triclinic Ga4Sr3O9 (P-1) was studied in r2SCAN meta-GGA, where its volume equals 15.1 Å³ per atom. ZrTiW4 (F-43m) was studied in r2SCAN meta-GGA, where its density equals 13.55 g/cm³, its energy above competing phases equals 65 meV/atom, its cohesive energy equals 7.08 eV/atom and its states at Fermi level equals 0.38 per eV per atom.